First-principles data

Y2AsTe (R-3m); PBEsol; energy of formation: -1.57 eV per atom
ZrMo3Se2Te6 (P3m1); HSE06 (remark: doubtful: it includes the strain energy of another functional's geometry); energy of formation: -0.55 eV per atom
Co1 Ta1 (Cmcm); LDA (remark: doubtful: it includes the strain energy of another functional's geometry); energy of formation: -0.27 eV per atom
B1 Hf2 Ni6 (Fm-3m); r2SCAN; energy of formation: -0.43 eV per atom
Ge1 O6 Te1 Y1 (P312); PBEsol; energy of formation: -2.00 eV per atom
Hf2 Ni1 Si2 (C2/m); PET-OMat-S (machine-learned potential); energy of formation: -0.87 eV per atom
Cu1 In2 Sb1 (Amm2); r2SCAN (remark: doubtful: it includes the strain energy of another functional's geometry); energy of formation: 0.02 eV per atom
Br1 Ca1 Cs1 O6 Sr1 (R3); HSE06 (remark: doubtful: two programs disagree under PBEsol); energy of formation: -1.24 eV per atom
ordered Ta0.25Nb0.75S1.25Te0.75 (P3m1); SevenNet-l3i5 (machine-learned potential) (remark: doubtful: it includes the strain energy of another functional's geometry); energy of formation: -0.76 eV per atom
tantalum disulfide (TaS2) (Fmm2), relaxed from the Fmm2 structure; RPA@r2SCAN; energy of formation: -1.24 eV per atom [experimental value: TaS2 (phase not stated): formation enthalpy -84.6 kcal/mol, or -1.22 eV/atom (298 K)]
Ga2 Mg1 Se3 Te1 (C2); PET-OMat-S (machine-learned potential); energy of formation: -0.70 eV per atom
P1 Se2 Te1 Y4 (P2/m); MACE-MPA-0 (machine-learned potential); energy of formation: -1.67 eV per atom